DFT results

Q: What does CCSD(T)//ωB97X-D3(BJ) give for BCl3 + (CH3)2NNH2 → BCl2NHN(CH3)2 + HCl (gas-phase protonolysis)?
A: The reaction enthalpy at 298 K is -58.6 kJ/mol.